Simulation summary

Formula, Space group, Case, Theory, Remark, Result
SnPtSe₄, No. 164, "In(Sn), on 1 of 4 sublattice sites", PBE+D3(BJ), -, DOS near E_F (about ±0.4 eV) 0.193 states/eV per atom
B2NAs, Pm, "Si substituting for B (site 6 of 6), 16.7% Si", LDA, -, DOS near E_F (about ±0.4 eV) 0.166 states/eV per atom
1T-TiSe₂, -, -, MS2, -, DOS near E_F (about ±0.4 eV) 0.234 states/eV per atom
Li11Mg, P-6m2, "Cu substituting for Li (site 4 of 6), 1 in 44", PBE, -, DOS near E_F (about ±0.4 eV) 0.436 states/eV per atom
HfTa₄NbC₆, No. 10, -, vdW-DF, -, DOS near E_F (about ±0.4 eV) 0.304 states/eV per atom
FeI2, -, "sheet, under +0.5% of biaxial strain in its plane", PBEsol, not the ground state, DOS near E_F (about ±0.4 eV) 1.010 states/eV per atom; spin polarization near the Fermi level -91.77 %; maximum site-projected spin moment 3.293 μ_B
PbSi₂Ge₃, No. 119, -, PBEsol, -, DOS near E_F (about ±0.4 eV) 0.113 states/eV per atom
Hf4S2Se3Te3, P3m1, -, r2SCAN+rVV10, -, DOS near E_F (about ±0.4 eV) 0.149 states/eV per atom
Ti₂AlN MAX phase, -, "W(Ti), on 1 of 16 sublattice sites", r2SCAN, -, DOS near E_F (about ±0.4 eV) 0.410 states/eV per atom
rutile VO₂, No. 136, "Cr(V), on 1 of 8 sublattice sites", PBE, doubtful, DOS near E_F (about ±0.4 eV) 0.506 states/eV per atom; spin polarization near the Fermi level 84.50 %; total spin moment per cell 8.995 μ_B; maximum site-projected spin moment 2.485 μ_B
TaWGeSi3, Amm2, "Zn substituting for Si (next to 5 Si, 2 Ta and 3 W), 1 in 18", PBEsol, -, DOS near E_F (about ±0.4 eV) 0.287 states/eV per atom
GdY5, Amm2, "Sc substituting for Gd, 25% Sc", vdW-DF-cx+U, -, DOS near E_F (about ±0.4 eV) 1.594 states/eV per atom; spin polarization near the Fermi level -0.20 %; total spin moment per cell 24.86 μ_B; maximum site-projected spin moment 7.104 μ_B
Y₂AlSi₂, No. 12, "V(Y)[0], biaxial ε_∥ = +1.5% on (001), 35 atoms/cell", r2SCAN, -, DOS near E_F (about ±0.4 eV) 0.452 states/eV per atom
ordered Ta₀.₅Nb₀.₅Al₃, No. 65, "V(Al)[0] (site 1 of 3), -0.75% biaxial strain in the (010) plane ({001} in the parent tetragonal cell), 32-atom supercell", PBE, -, DOS near E_F (about ±0.4 eV) 0.291 states/eV per atom
LiAlSi, No. 129, "Cd(Al), 12.5% Cd substitution", PBEsol, -, DOS near E_F (about ±0.4 eV) 0.197 states/eV per atom
ω-WB₂, -, "C(B) (site 2 of 3), 12.5% C substitution", rev-vdW-DF2, -, DOS near E_F (about ±0.4 eV) 0.398 states/eV per atom